First-principles data

SevenNet-l3i5 (machine-learned potential) gives dipotassium disulfide [P-62m] an average volume per atom of 31.6 Å^3/atom.
PBE+D3(BJ) predicts that CdPO₃ [R3] has an average volume per atom of 16.9 Å^3/atom.
DFT (PBEsol) predicts that Sn2Pt2S3Se3Te2 [Pm] has an average volume per atom of 23.4 Å^3/atom.
DFT (PBEsol) predicts that TiPdSi₂ (titanium palladium silicide) [Pmc2₁] has an average volume per atom of 14.5 Å^3/atom.
DFT (r2SCAN) gives ordered Zn₀.₄Cd₀.₆S₀.₈Te₀.₂ [I-4m2] an average volume per atom of 24.6 Å^3/atom.
PET-OMAD-S (machine-learned potential) gives In2AlAs2Sb [P3m1] an average volume per atom of 28.3 Å^3/atom.
DFT (PBEsol) predicts that yttrium orthoscandate [R3] has an average volume per atom of 13.4 Å^3/atom.
DFT (PBE) predicts that NaLi3Nb4O12 [R3] has an average volume per atom of 11.9 Å^3/atom.